DFT results

## ScAlN2 (space group C2/m, no. 12), ε_biax = -0.8% in the (010) plane
DFT (LDA) results
theoretical smallest direct gap: 1.606 eV

## BaCaZr2O6 (space group P4/mmm, no. 123)
HSE06@PBE results
theoretical smallest direct gap: 5.141 eV

## SnGeS3Se (space group P1, no. 1)
DFT (LDA) results
theoretical smallest direct gap: 1.632 eV

## Ge3Si7 (space group Imm2, no. 44)
DFT-PBEsol results
theoretical smallest direct gap: 0.327 eV